## Cl substituting for Si at the Σ3 (111)[1-10] symmetric tilt grain boundary in fluorite NiSi2, one solute atom per 0.88 nm²
r2SCAN meta-GGA results
remark: not checked against measurements
lowest segregation energy, referenced to a substitutional site in bulk NiSi2 (negative values favour segregation): -2.11 eV

## Si substituting for Ni at the metastable form of the coincidence interface of Si-terminated NiSi2(111) with O-terminated α-quartz SiO2(0001), substituting on the most compressed Ni site, one antisite atom per 0.88 nm², matched at 7:4 surface cells, rotated by 19.1°, SiO2 strained by 2.4% and 2.4%
r2SCAN meta-GGA results
remark: not checked against measurements; an idealized interface, with no sites tried inside the SiO2; the partner has distorted; the clean interface may be only metastable
solute binding energy relative to a substitutional site in bulk NiSi2, negative if bound: 0.17 eV

## C substituting for Si at the coincidence interface of Si-terminated NiSi2(111) with Ti-terminated TiN(111), A = 0.88 nm² per solute, coincidence lattice of 7:12 surface meshes, azimuthal rotation 10.9°, TiN strained by -2.8% and -2.8%
DFT (PBEsol) results
remark: not checked against measurements; an idealized interface, with no sites tried inside the TiN
lowest segregation energy, referenced to a substitutional site in bulk NiSi2 (negative values favour segregation): -2.21 eV

## S substituting for Si at the coincidence interface of Si-terminated NiSi2(111) with Si-terminated 3C-SiC(111), one solute atom per 1.13 nm², matched at 9:13 surface cells, rotated by 13.9°, SiC strained by 2.9% and 2.9%
DFT (PBEsol) results
remark: not checked against measurements; an idealized interface, with no sites tried inside the SiC
lowest segregation energy, referenced to a substitutional site in bulk NiSi2 (negative values favour segregation): -0.92 eV